Calculations on hole carriers in tetragonal samarium vanadate (I41/amd) with r2SCAN+SOC yield a thermoelectric power at 600 K and a carrier density of 1e+18 cm⁻³ of 852 μV/K, a thermoelectric power at 600 K and a carrier density of 1e+19 cm⁻³ of 653 μV/K, a thermoelectric power at 600 K and a carrier density of 1e+20 cm⁻³ of 455 μV/K and a thermoelectric power at 600 K and a carrier density of 1e+21 cm⁻³ of 260 μV/K. With HSE06+SOC, we obtain for electrons in K3Y(BO3)2 (Pnnm) a thermoelectric power at 600 K and a carrier density of 1e+18 cm⁻³ of -510 μV/K, a thermoelectric power at 600 K and a carrier density of 1e+19 cm⁻³ of -314 μV/K and a thermoelectric power at 600 K and a carrier density of 1e+20 cm⁻³ of -136 μV/K. Calculations on hole carriers in tausonite (strontium titanate) with HSE06+SOC yield a thermoelectric power at 600 K and a carrier density of 1e+18 cm⁻³ of 797 μV/K, a thermoelectric power at 600 K and a carrier density of 1e+19 cm⁻³ of 599 μV/K, a thermoelectric power at 600 K and a carrier density of 1e+20 cm⁻³ of 401 μV/K and a thermoelectric power at 600 K and a carrier density of 1e+21 cm⁻³ of 209 μV/K. Calculations on hole carriers in SnSbBS4 (P21) with r2SCAN+SOC yield a thermoelectric power at 600 K and a carrier density of 1e+18 cm⁻³ of 668 μV/K, a thermoelectric power at 600 K and a carrier density of 1e+19 cm⁻³ of 470 μV/K, a thermoelectric power at 600 K and a carrier density of 1e+20 cm⁻³ of 272 μV/K and a thermoelectric power at 600 K and a carrier density of 1e+21 cm⁻³ of 86 μV/K.